orthorhombic ordered Hf0.25Zr0.5Ti0.25O2 (space group Cmm2) was studied in r2SCAN (remark: doubtful), where its mean electron effective mass equals 1.34 m_e.
HfO2 (space group Pca21) was studied in rev-vdW-DF2, where its mean electron effective mass equals 1.79 m_e.
Within LDA, monoclinic O5 Ta2 (space group Cm) (+4.5% shear strain between [100] and [010]) (remark: doubtful: the differences between the cells may be largely numerical noise or rounding) is found to have a mean electron effective mass of 2.25 m_e.
Within r2SCAN, Mg2CdZn2O5 (space group R3m) (+3% uniaxial strain along [0001]) is found to have a mean electron effective mass of 0.27 m_e.
monoclinic ordered SrHf0.5Ti0.5O3 (space group C2/m) (on the lattice of Sr2HfSnO6) was studied in r2SCAN (remark: doubtful), where its mean electron effective mass equals 0.82 m_e.
Within r2SCAN, tetragonal Hf2 La1 O8 Ta1 (space group I-4) (on the lattice of LuHf2TaO8) is found to have a mean electron effective mass of 1.91 m_e.
cubic C1 N8 Si5 (space group F-43m) was studied in rSCAN, where its mean electron effective mass equals 0.41 m_e.
Within PW91, cubic O6 Pb2 Sn1 Zr1 (space group Fm-3m) is found to have a mean electron effective mass of 0.29 m_e.
Within PBEsol, pyrochlore Y2Mn2O7 (-1.5% uniaxial strain along [001]) is found to have a mean electron effective mass of 1.11 m_e.
Within PBEsol, rhombohedral ordered Cd0.2Zn0.8S0.8Se0.2 (space group R3m) (-0.75% biaxial strain in the (0001) plane) is found to have a mean electron effective mass of 0.14 m_e.
rhombohedral As1 Li2 O6 Ta1 (space group R3) was studied in LDA, where its mean electron effective mass equals 0.75 m_e.
orthorhombic O4 Si1 Ti1 (space group Cmmm) was studied in PBEsol, where its mean electron effective mass equals 0.82 m_e.
CuP2 (space group P21/c) (+1.5% shear strain between [010] and [001]) was studied in PBE (remark: doubtful), where its mean electron effective mass equals 0.39 m_e.
rhombohedral ordered Ga1.5Al0.5O3 (space group R3) (-0.8% biaxial strain in the (0001) plane) was studied in r²SCAN+D4, where its mean electron effective mass equals 0.31 m_e.
Within PBEsol, InBN2 (space group P3m1) is found to have a mean electron effective mass of 0.18 m_e.
tetragonal Bi1 Ca2 O6 Ta1 (space group I4/m) was studied in PBE, where its mean electron effective mass equals 0.68 m_e.
monoclinic ordered AlSe0.5S0.5 (space group Cm) was studied in PBEsol+D3(BJ), where its mean electron effective mass equals 0.42 m_e.
Within PBE, hexagonal Cs1 I3 Mg1 (space group P63/mmc) is found to have a mean electron effective mass of 0.63 m_e.
Within LDA, tetragonal ordered PbSe0.75Te0.25 (space group P4mm) (remark: doubtful: the gap is so narrow that the bands may be inverted) is found to have a mean electron effective mass of 0.39 m_e.
Within PBE+D3(BJ), monoclinic Mo1 S1 Se1 (space group C2/m) (+2% biaxial strain in the (100) plane, other dimensions held) (remark: doubtful) is found to have a mean electron effective mass of 0.70 m_e.
Within vdW-DF-C09, rhombohedral Li1 O1 S1 Sb1 (space group R3m) is found to have a mean electron effective mass of 0.46 m_e.
rhombohedral ordered Sc0.8Ga0.2N (space group R-3m) was studied in PBE, where its mean electron effective mass equals 0.30 m_e.
Ge2Sc2S5 (space group P-3m1) was studied in rev-vdW-DF2, where its mean electron effective mass equals 0.38 m_e.
tetragonal Ba3 Hf1 O9 Ti2 (space group P4mm) was studied in r²SCAN+rVV10, where its mean electron effective mass equals 0.70 m_e.